Calculated properties

Q: What does PBE0-D3(BJ)/SMD//B3LYP-D4 with no outer waters give for the aqueous equilibrium [Ru(H2O)6]³⁺ + C2H4O7P2⁴⁻ ⇌ [Ru(C2H5O7P2)(OH)(H2O)3]⁻ + 2 H2O (ligand, in any protonation state: 1-hydroxyethane-1,1-diphosphonate) (remark: the same calculation in ωB97M-V/SMD missed its lab check; the method's mean absolute error on like measurements is 8.8 log units)?
A: The log K for binding at 25 °C is 56.0.

Q: What does LAK on r2SCAN geometries give for an O atom (bonded to 2 In, 1 Ga and 1 Zn; 3.22 Å from the defect) at an O vacancy holding one H (charge -1; as H on metal; the missing O was bonded to 3 In and 1 Ga; nearest metals Ga at 1.6 Å, In at 2.2 Å, In at 2.4 Å, In at 2.5 Å and Ga at 3.4 Å) in a-InGaZnO (In:Ga:Zn = 2:1:2) (remark: such values missed their lab check; a learned potential made the glass; the structure isn't a minimum in HSE06; it may ionize in a larger cell; metals trap two of the electrons, and in HSE06 such forms are almost never as stable as charge +1)?
A: The oxygen-17 quadrupolar coupling C_Q is 2.12 MHz.

Task: estimate the DFT (r2SCAN) result for substitutional F on the O site in amorphous In-Zn-O (In:Zn = 1:1) (in place of an O atom that was bonded to four In atoms at 2.10, 2.14, 2.17 and 2.18 Å) (remark: a learned potential made the glass; not checked against measurements; one site in one model).
Answer: incorporation energy of ½F2 into the O vacancy (initial charge 0, final charge +1, Fermi energy at the CBM, negative if exothermic) -4.75 eV and incorporation energy of ½F2 into the O vacancy (initial charge +2, final charge +1, Fermi energy at the CBM, negative if exothermic) -3.79 eV

Q: What does r2SCAN+rVV10 give for a free-standing Hf0.5Zr0.5O2 slab (parent phase: tetragonal P42/nmc, orientation: (001), cation layers: 6) (1 HF adsorbed on each side of the slab per 26 Å² cell, Hf and Zr on alternating planes, indexed to a 3.6 × 3.6 × 5.2 Å bulk cell) (remark: not checked against measurements; the film left that phase as it relaxed, and what it became depends on the search)?
A: The bond length averaged over cation layer 1 as counted from each of the two surfaces is 2.107 angstrom, the bond length averaged over cation layer 2 as counted from each of the two surfaces is 2.135 angstrom and the bond length averaged over cation layer 3 as counted from each of the two surfaces is 2.139 angstrom.